Simulation summary

When an In atom (with a share of the trapped electrons; neighbours O at 2.20, 2.25, 2.26 and 2.35 Å; nearest metal Zn at 2.76 Å; 1.75 Å from the defect) at an O vacancy (charge 0; the missing O was bonded to 1 In, 1 Ga and 1 Zn; nearest metals In at 1.8 Å, Zn at 1.9 Å, Ga at 2.3 Å, In at 2.9 Å and In at 3.5 Å) in amorphous-phase InGaZnO4 is calculated with r2SCAN ΔSCF (remark: not checked against measurements; a learned potential made the glass), the core-level In 3d binding-energy shift (relative to its element's mean in the defect-free film) is -0.14 eV.